With DD-PBE0 on HSE06 geometries, we obtain for a nearest-neighbor S_N–Ti_Al pair in w-aluminium nitride (charge +1, spin 1/2, about Cs symmetry, nucleus: Al with 4 N at 1.85 to 1.94 Å, 2.72 Å from the atom with the most spin) (remark: the sign means little, as η is near 1) a quadrupole coupling eQVzz/h of ²⁷Al of -6.53 MHz. Calculations on Ga on As's site next to Ga on As's site in zinc-blende GaAs in F-43m (charge +1, spin 1/2, about Cs symmetry, nucleus: Ga with 2 As at 2.42 Å and 2 Ga at 2.43 to 2.63 Å, 2.63 Å from the atom with the most spin) with HSE06 hybrid DFT (remark: the ground state is unsure; the isotropic part lacks core polarization) yield a principal ⁶⁹Ga hyperfine value (smallest in size) of -44.9 MHz, a principal ⁶⁹Ga hyperfine value (middle in size) of -49.5 MHz and a principal ⁶⁹Ga hyperfine value (largest in size) of -54.2 MHz. Calculations on the band of the In-O stretch of OH bonded to Hf and In (mixed with the symmetric In-O stretch of OH bonded to three In; one mode per cell) at the reacting site after the step O-H* + HfCl4 → O-HfCl3* + HCl on hydroxylated (111) surface of bixbyite In2O3 with a bridging OH density of 3.4 nm⁻² (1.8 nm² cell) with r²SCAN+rVV10 (remark: the product may have lower forms; less sure, as it couples to atoms that were held) yield a share of the named motion in the band of 40 %. Calculations on Sn on As's site in zinc-blende InAs in F-43m (charge +1, 2 unpaired electrons, no free-carrier scattering, 1e20 defects/cm³) with HSE06 (partly with r²SCAN force constants) + T-matrix and Boltzmann transport (remark: the same calculation in r2SCAN missed its lab check on dopants that give free carriers; the defect's scattering is probably a little low; leaves out scattering by the defect's spin or reorientation; rough, as its electronic state depends on the k-points) yield a mean phonon-defect scattering rate from the force-constant change alone (0.5 THz) of 0.23 ns⁻¹, a mean phonon-defect scattering rate from the force-constant change alone (1 THz) of 14 ns⁻¹, a mean phonon-defect scattering rate from the force-constant change alone (1.5 THz) of 80 ns⁻¹ and a mean phonon-defect scattering rate from the force-constant change alone (2 THz) of 53 ns⁻¹. Calculations on a Cl atom (bonded to Ti, and to Ti of the surface; one of 3 alike) of intact adsorbed TiCl4 on pristine anatase TiO2(101) (coverage 0.86 per nm²) with r²SCAN ΔSCF on r²SCAN+rVV10 geometries (remark: not checked against measurements) yield a core-level Cl 2p3/2 binding-energy shift (relative to Cl bonded to Ti in gaseous TiCl4) of -2.35 eV, an initial-state part of the Cl 2p3/2 shift (relative to Cl bonded to Ti in gaseous TiCl4) of -0.84 eV and a final-state (screening) part of the Cl 2p3/2 shift (relative to Cl bonded to Ti in gaseous TiCl4) of -1.51 eV. Calculations on the reaction of Sn(CH3)(NH2)3 with NH3 to form Sn(NH2)4 and CH4 in the gas phase with ωB97M-V//ωB97X-D3(BJ) yield a reaction enthalpy at 298 K of -23.7 kJ/mol, a Gibbs energy of reaction at 100 °C and 1 bar of -13.9 kJ/mol, a Gibbs energy of reaction at 200 °C and 1 bar of -11.7 kJ/mol, a Gibbs energy of reaction at 300 °C and 1 bar of -9.6 kJ/mol and a Gibbs energy of reaction at 400 °C and 1 bar of -7.6 kJ/mol. Calculations on the aqueous cleavage of the Ga-N bond of GaCl2(H2O)-NHGa(OH)2(H2O) (a cluster model of GaN) by F⁻ (3 further explicit waters, etchant at 1 mol/L, a path on which the metal first binds the new group) with ωB97M-V/C-PCM//B3LYP-D4 (remark: this method missed its lab check; includes the metal's uptake of water; the metal may hold too few waters; forms with a further bridge, which can be much lower, were left out) yield a Gibbs energy of the reactant complex relative to the separated reactants (25 °C) of -10.0 kJ/mol, a Gibbs energy of the first transition state relative to the separated reactants (Ga-F forms and 2 H transfers, 25 °C) of 1.6 kJ/mol, a Gibbs energy of the intermediate relative to the separated reactants (with the bond whole and a new group other than water on the metal, 25 °C) of -26.8 kJ/mol, a Gibbs energy of the second transition state relative to the separated reactants (Ga-N breaks, 25 °C) of 11.3 kJ/mol and a Gibbs energy of the product complex relative to the separated reactants (25 °C) of -49.0 kJ/mol. With HSE06 hybrid DFT, we obtain for Nb_Ga in ordered Ga0.875Al0.125As in F-43m (an ordered alloy, on the 4a site with 4 As neighbours at a mean 2.46 Å) an emission width at 300 K (electron capture at charge +1) of 0.19 eV. Calculations on gaseous In(NEtMe)3 (name: tris(ethylmethylamido)indium) with binary-encounter-Bethe (BEB) theory on G0W0 levels//ωB97X-D3(BJ) (remark: not checked against measurements) yield an electron energy at the peak of the ionization cross section of 74 eV. With r²SCAN+rVV10, we obtain for the etch step (*Ge)2(*GeH)SiH + H2O2(g) → (*Ge)(*GeH)SiH(OH) + *Ge(OH) (H2O2 breaking the Si-Ge back bond) on (100) surface of Si0.5Ge0.5 in the 2×1 reconstruction with one H at each end of every dimer (at the Si that starts bonded to H at 1.49, Ge at 2.38, Ge at 2.39 and Ge at 2.45 Å, whose 2.39 Å bond breaks, 1.22 nm² cell) (remark: one random arrangement of the alloy) a zero-point correction to the adsorption energy before reaction of 0.03 eV and a zero-point correction to the reaction energy (from the separated reactants to the product) of 0.06 eV. Calculations on the ligand transfer F* + TiCl4 → Cl* + TiFCl3, which hands Cl to a top Zr atom (originally bonded to 5 F and 3 O; already with 1 Cl in place of as many F) on fluorinated monoclinic ZrO2(-111), with 18.0 F per nm² (1.33 nm² cell) with RPBE//r²SCAN+rVV10 (remark: r2SCAN+rVV10 missed its lab check on barriers; a more strongly bound state lies off this path; the ligand ends on another atom; the saddle may be that of another motion; the starting surface has a lower form; the surface is metastable, as it has a lower form) yield an overall barrier (largest rise from any state to a later one, desorption included) of 1.66 eV. Calculations on a nearest-neighbor Va_O–H_i pair in hafnium orthosilicate (HfSiO4) in I41/amd (charge -3) with r2SCAN meta-GGA yield a Bader charge of Si (one atom 1.4 Å from the defect's centre) of 1.68 e, a Bader charge of Hf (one atom 1.6 Å from the defect's centre) of 1.95 e, a Bader charge of Hf (one atom 2.1 Å from the defect's centre) of 2.35 e, a Bader charge of O (one atom 2.3 Å from the defect's centre) of -1.45 e, a Bader charge of O (one atom 2.5 Å from the defect's centre) of -1.51 e and a Bader charge of O (one atom 2.6 Å from the defect's centre, the lower in value of 2 sorts there) of -1.48 e. Calculations on an In atom (bonded to 5 O; 2.75 Å from the defect) at interstitial H (charge -1; as H on metal; nearest metals Zn at 1.7 Å, In at 2.0 Å, In at 2.8 Å, Zn at 3.1 Å and Ga at 3.4 Å) in In-Ga-Zn oxide (amorphous, 1:1:2 metal atomic ratio) with r2SCAN meta-GGA (remark: such values missed their lab check, which had only other elements; a learned potential made the glass; usually not the lowest form at this charge; the sign means little, as η is near 1) yield a quadrupole coupling C_Q of ¹¹⁵In of -210 MHz and a field-gradient asymmetry η of 0.90. With HSE06 hybrid DFT, we obtain for a near-interface Ga dangling bond (3 × N back bonds) with OH added, SiO2 on polar GaN faces (0.6 Å into the GaN from interface 1, the Ga face, (0001), of GaN against SiO2) (remark: one site in one model; the passivant also bonds to other atoms; this method missed its lab check) an isotropic N-14 hyperfine coupling of the atom with the most spin (charge state +1) of 31.0 MHz. Calculations on B3-type ZnO:Y with cation-site occupancies of 8.33% Y and 4.17% compensating vacancies (stress-free, one quasi-random Zn42Y4O48 cell) with HSE06 on r²SCAN+rVV10 geometries (remark: not checked against measurements) yield an energy relative to the wurtzite phase of 17.9 meV per formula unit. With PBEsol on r²SCAN+rVV10 geometries, we obtain for a free-standing (001) film of 6 cation layers cut from antipolar orthorhombic (Pbca) Hf0.5Zr0.5O2 (indexed on a 10.0 × 5.2 × 5.1 Å cell, Hf and Zr in alternate planes, bare, doped with 2 La for Hf and 1 O vacancy per 53 Å² cell, dopants in the second cation layer) (remark: not checked against measurements) a solution energy (taking up hexagonal La2O3 and giving off monoclinic HfO2) of -0.380 eV per La and a change on doping in the vacuum-level step (face near the dopants minus far face) of 1.18 eV. Calculations on a Ga atom (bonded to 5 O; 2.87 Å from the defect) at an O vacancy holding one H (charge +1; as H on metal; the missing O was bonded to 3 Ga; nearest metals Ga at 1.7 Å, Ga at 1.9 Å, Ga at 2.8 Å, Ga at 2.9 Å and Ga at 3.2 Å) in amorphous Ga2O3 with LAK on r²SCAN geometries (remark: such values missed their lab check; a learned potential made the glass) yield a quadrupole coupling C_Q of ⁷¹Ga of -16.8 MHz. With rev-vdW-DF2, we obtain for the band of the Hf-N stretch of N bonded to two C and Hf (mixed with the N-C stretch of CH2 bonded to C and N; the 2nd highest in wavenumber of 3 such; one mode per cell) at the reacting site after the step O-H* + Hf(NEtMe)4 → O-Hf(NEtMe)3* + HNEtMe on (OH + H)/Ge(100)-(2×1) with one pair on every dimer and all pairs oriented alike along the row (1.3 nm² cell) (remark: the product may have lower forms) a harmonic wavenumber of 503 cm-1. Calculations on interstitial Zn near the interface of a-SiO2 on a-InGaZnO4 (interface model 2) (3.9 Å into the amorphous SiO2 from interface 2, bonded to 3 O at charge +2, unbonded at charge 0, Fermi level at the VBM of amorphous InGaZnO4, against hcp Zn) with r2SCAN meta-GGA (remark: one site in one model; not checked against measurements) yield a formation energy (charge +1) of -1.00 eV. Calculations on Ta(CH3)3Cl2* dissociation to Ta(CH3)2Cl2* and CH3* on the Al-terminated Al3Ta(110) surface at a precoverage of 17.9 Ta nm⁻² (1.4 nm² cell) with harmonic transition-state theory on r²SCAN+rVV10//rev-vdW-DF2 (remark: the same calculation in rev-vdW-DF2 missed its lab check on clean surfaces' barriers; may be too fast, as any rise to the separated fragments isn't counted; DFT didn't follow the whole path; further bonds break past the saddle) yield a log10 of the reaction probability per collision from the gas (300 °C) of 0.0. With rev-vdW-DF2, we obtain for SiI2OCH(CH2N(CH3)2)(CH3) adsorbed on Ni/Si-terminated NiSi(010) (axes b < a < c) (remark: this method missed its lab check; the surface itself rearranges) a formation energy (against CH4(g), NH3(g), H2O(g), SiH4(g), HI(g) and H2(g)) of -0.30 eV. Calculations on Ti-substituted Pca2₁ HfO2, 12.5% of cation sites (clamped to the polar phase's (111) plane at 0% biaxial strain, in its own lowest orientation, one quasi-random Hf28Ti4O64 cell) with HSE06 on r²SCAN+rVV10 geometries (remark: not checked against measurements) yield a highest filled level relative to the polar Pca21 film's (aligned at the anions) of 0.00 eV and a lowest empty level relative to the polar Pca21 film's (aligned at the anions) of 0.00 eV. With PBEsol ΔSCF on HSE06 geometries, we obtain for a Si atom (bonded to 1 O at 1.65 Å, 1 Br at 2.25 Å, 1 Si at 2.31 Å and 1 Ge at 2.32 Å; bonded to the added Br; 0.8 Å into the Si0.75Ge0.25 from the Si0.75Ge0.25/SiO2 interface at the channel's upper face) at a Si dangling bond (backed by one Ge, one O and one Si) with added Br (charge 0; 0.2 Å into the Si0.75Ge0.25 from the Si0.75Ge0.25/SiO2 interface at the channel's upper face) in a stack of HfO2/SiO2 bilayer on (001)-oriented Si0.75Ge0.25 epitaxially strained to the Si lattice (remark: atoms' shifts narrowly missed their lab check; one small model of the interface; the alloy is an ordered stand-in; the frozen core made Si's shifts 12% too large in test molecules) a core-level Si 2p binding-energy shift (relative to the same atom without the defect) of 0.56 eV, an initial-state part of the Si 2p shift (relative to the same atom without the defect) of 0.70 eV and a final-state (screening) part of the Si 2p shift (relative to the same atom without the defect) of -0.14 eV. With r²SCAN+rVV10, we obtain for a surface Hf atom (bonded to 6 O, and to O of the adsorbate; 1.6 Å below the adsorbate-free surface's top heavy atom) beside intact adsorbed RuCpEt(CO)2 on hydroxylated monoclinic HfO2(-111), with 2.3 terminal OH and 2.3 bridging OH per nm² (coverage 0.76 per nm²) a shortest bond length Hf-O of 2.03 Å, a longest bond length Hf-O of 2.23 Å and a bond length Hf-O (to the adsorbate) of 2.43 Å. With r2SCAN meta-GGA, we obtain for AlAs in F-43m (in biaxial tension in (110), equal strains in the plane, free along its normal) a biaxial modulus (at small strain) of 162 GPa. Calculations on Sc_Mo in 2H-molybdenum(IV) selenide with r²SCAN+rVV10 with HSE06 band edges (remark: such peaks were too low in GaN; this method missed its lab check on levels) yield an emission peak if radiative (electron capture at charge 0) of 1.03 eV. With r2SCAN meta-GGA, we obtain for F solute at the Σ7(0001) twist GB in hcp Ru (substituting for Ru, 2.26 solute atoms per nm²) (remark: the solute changed the boundary's structure) a shortest F-Ru distance of 2.09 Å, a Bader charge of the F solute of -0.72 e and an expansion normal to the boundary, relative to the clean one of -0.01 Å. With PBEsol with a finer k-mesh on r²SCAN+rVV10 geometries, we obtain for a short-circuited capacitor of tetragonal P4mm PbTiO3(001) with VN(001) electrodes (16 cation planes thick, ending in TiO2 below and PbO above, rock-salt VN strained to fit the film, abrupt single-domain model, polarized toward the top interface) (remark: the same calculation in HSE06 missed its lab check; the electrode is strained by up to 5.3%; sensitive to spin; carriers spilled into the film in r2SCAN+rVV10, so barriers and fields reflect a pinned band edge, not the interface; electrons in the film probably pin an interface's barrier) an electron barrier (interface that the polarization points away from) of 0.10 eV, an electron barrier (interface that the polarization points toward) of -0.07 eV, a hole barrier (interface that the polarization points away from) of 1.59 eV and a hole barrier (interface that the polarization points toward) of 1.76 eV. Calculations on Ti occupying Si sites at the coincidence-lattice interface of tetragonal WSi2(110) against N-terminated TiN(111) (substituting for Si 0.1 Å from the interface plane, towards the TiN, one solute atom per 0.71 nm², matched at 4:9 surface cells, rotated by 0.2°, TiN strained by 1.2% and 0.4%) with r2SCAN meta-GGA (remark: not checked against measurements; an idealized interface, with no sites tried inside the TiN; the solute relaxes over 1 Å off that site) yield a segregation energy from a substitutional site in bulk WSi2 (negative if bound) of -2.57 eV. With r2SCAN meta-GGA, we obtain for Va_P in zinc-blende gallium(III) phosphide in F-43m (net spin 1 μB at charge 0 and 0 μB at charge -1) (remark: one charge is never the lowest (negative U); such energies were too low in their lab check) a vertical emission energy if radiative (electron capture at charge 0) of 0.30 eV, a vertical photoionization energy (electron release from charge -1) of 1.49 eV, a vertical emission energy if radiative (hole capture at charge -1) of 0.36 eV and a vertical photoionization energy (hole release from charge 0) of 1.55 eV. With PBEsol on r²SCAN geometries, we obtain for one Au interstitial in FSG (SiOF) with 7% F (mean over cells' lowest sites) (remark: not checked against measurements; the glass is a bond-switching model) a transition level above valence band (+1/0) of 3.17 eV and a transition level above valence band (0/-1) of 3.30 eV. With transition-state theory on PBEsol with r²SCAN+rVV10's prefactor, we obtain for Al adatom on monolayer MoS2, biaxial tensile strain ε = 3%, single-adatom limit (remark: the same calculation in r2SCAN+rVV10 missed its lab check on barriers) a rate per path of hopping in the easiest direction (25 °C) of 3.2e+07 s⁻¹, a rate per path of hopping in the easiest direction (100 °C) of 3.4e+08 s⁻¹, a rate per path of hopping in the easiest direction (250 °C) of 5.1e+09 s⁻¹ and a rate per path of hopping in the easiest direction (400 °C) of 2.3e+10 s⁻¹.